CsZn3ScTe5 (R3m, no. 160) by DFT (r2SCAN) → density 5.30 g/cm³, energy above competing phases 33 meV/atom, cohesive energy 2.96 eV/atom
YNI (P2_1/c, no. 14) by r²SCAN+rVV10 → density 5.28 g/cm³, cohesive energy 5.08 eV/atom
ZrSe2S (P2_1/m, no. 11), gap: HSE06, wavelength: 589, thickness: 500 by r²SCAN+rVV10 with independent particles and HSE06's gap, at 589 nm → refractive index at 589 nm 3.52, birefringence at 589 nm 1.015
CaBiO2Cl (I4mm, no. 107) by r²SCAN+rVV10 → formation energy -2.27 eV/atom
vacancy-ordered double perovskite Cs2HfBr6 by r²SCAN+rVV10 → calculated band gap 3.60 eV
Ba2CrS4 (Cmcm, no. 63) by DFT (r2SCAN) → volume 30.0 Å³/atom
Li6Mn3Sn5O16 (P2/m, no. 10) by r²SCAN+U (remark: the magnetic order is undecided) → largest atomic moment 4.23 μB, magnetisation 0.17 T, lead of parallel spins over the best other order -6 meV per magnetic atom
LiCuGa2Te4 (I-42m, no. 121) by r²SCAN+rVV10 → magnetic moment 0.00 μB/atom
FeTiBr2F5 (Cmmm, no. 65) by r²SCAN+U → density 3.21 g/cm³, energy above competing phases 48 meV/atom
Li4CO4 (Cmcm, no. 63) by hybrid DFT (HSE06) → calculated band gap 7.80 eV
VCr2H5 (P6_3/mmc, no. 194) by DFT (r2SCAN) → largest atomic moment 1.95 μB, magnetisation 0.00 T, size of the spin polarisation at Fermi level 0.0 %, lead of parallel spins over the best other order -217 meV per magnetic atom
ZrMnFeRh5 (P4/mmm, no. 123) by DFT (r2SCAN) → magnetic moment 0.00 μB/atom
Cs2TeI4 (P4/mmm, no. 123) by r²SCAN+rVV10 → magnetic moment 0.00 μB/atom
ThPt2B2C (I4/mmm, no. 139) by DFT (r2SCAN) → density 13.63 g/cm³, energy above competing phases 33 meV/atom, cohesive energy 6.93 eV/atom, states at Fermi level 0.42 per eV per atom
NaPt (P63/mmc) by r²SCAN+rVV10 → volume 19.2 Å³/atom
K2RuNbO6 (R-3) by DFT (r2SCAN) → largest atomic moment 1.37 μB, magnetisation 0.00 T, lead of parallel spins over the best other order -245 meV per magnetic atom